## CdSn2O2Br2, N substituting for O in a sheet, 16.7% N
HSE12s results
remark: doubtful
E_vac − E_VBM: 6.16 eV

## trigonal LaAlWO6 (11-20) surface (P312), 5.1 Å slab
HISS+SOC results
E_vac − E_VBM: 9.09 eV

## monoclinic PbSn5Te6 (010) surface (C2/m), 20.1 Å slab
hybrid DFT (HSE06) results
E_vac − E_VBM: 4.58 eV

## Ba2SiO2S2 (P21/m), (010) surface, 15.1 Å film
HSE12s results
E_vac − E_VBM: 6.16 eV

## orthorhombic K2Ag2GeSe4 (010) surface (Fddd), 6.8 Å slab
DFT (PBEsol) results
E_vac − E_VBM: 4.87 eV

## tetragonal Rb2MgCl2I2 (100) surface (I4/mmm), 12.7 Å slab
WC results
E_vac − E_VBM: 5.31 eV

## trigonal GaAl3N3As (11-20) surface (P3m1), 8.2 Å slab
hybrid DFT (HSE06) results
E_vac − E_VBM: 4.51 eV

## monoclinic RuPSe (010) surface (P21/c), 5.9 Å slab
DFT (r2SCAN) results
E_vac − E_VBM: 5.06 eV